DFT results

Ba3Ga5Si in P-6m2, No. 187 / r²SCAN / enthalpy of formation: -0.56 eV per atom
La4B3N6 in C2/m, No. 12 / r2SCANh / volumetric mass density: 5.60 g/cm³ / E_compound − E_competing phases: 127 meV per atom